Calculated properties

C$_5$Ge$_2$Si$_3$ [R3m] | HSE06 hybrid DFT | mean density of states in a window of roughly ±0.2 eV centred on E$_F$ 0.176 states/eV per atom
Ta2Ti2CN3 [P3m1], on the lattice of Ta2W2CN3 | PBEsol+SOC | mean density of states in a window of roughly ±0.2 eV centred on E$_F$ 0.567 states/eV per atom | largest atomic spin magnetic moment 0.526 Bohr magnetons | max. abs. orbital moment on a single atom 0.011 Bohr magnetons
Rb2NbCl6 [Fm-3m] | r2SCAN+SOC | mean density of states in a window of roughly ±0.2 eV centred on E$_F$ 1.123 states/eV per atom
Mo$_2$Nb$_2$CN$_3$ [Pmm2], same cell size and shape as Ta$_2$Nb$_2$CN$_3$ | optB88-vdW | mean density of states in a window of roughly ±0.2 eV centred on E$_F$ 0.292 states/eV per atom
Nb$_2$Cu$_3$ [Immm], same cell size and shape as Nb$_2$Pd$_3$ | vdW-DF2 | mean density of states in a window of roughly ±0.2 eV centred on E$_F$ 0.842 states/eV per atom
Ag$_2$Sn$_3$ [P$\bar{3}$m1] | r2SCAN meta-GGA | mean density of states in a window of roughly ±0.2 eV centred on E$_F$ 0.424 states/eV per atom
LiCu$_3$ [Pm$\bar{3}$m], [110]–[001] shear strain: +1.2% | r2SCAN meta-GGA | mean density of states in a window of roughly ±0.2 eV centred on E$_F$ 0.332 states/eV per atom | strain energy E$_s$ 0.291 meV per atom | shear stress τ 0.750 GPa
MgV$_3$N [Pm$\bar{3}$m] | r2SCAN+SOC | mean density of states in a window of roughly ±0.2 eV centred on E$_F$ 1.390 states/eV per atom
InAlBSb$_3$ [P3m1] | r2SCAN meta-GGA | mean density of states in a window of roughly ±0.2 eV centred on E$_F$ 0.070 states/eV per atom
Ca3GaN [Pm-3m] | r2SCAN meta-GGA | mean density of states in a window of roughly ±0.2 eV centred on E$_F$ 0.644 states/eV per atom | Drude plasma energy ħω_p averaged over directions 3.650 eV | mean ρ$_0$ × λ over crystal directions 16.78 10⁻¹⁶ Ω m²
BaAg$_2$Ga$_3$ [P6/mmm] | r2SCAN+D3(BJ)-ATM (remark: doubtful) | mean density of states in a window of roughly ±0.2 eV centred on E$_F$ 0.379 states/eV per atom
TiMoSi [P4/nmm] | MVS | mean density of states in a window of roughly ±0.2 eV centred on E$_F$ 0.626 states/eV per atom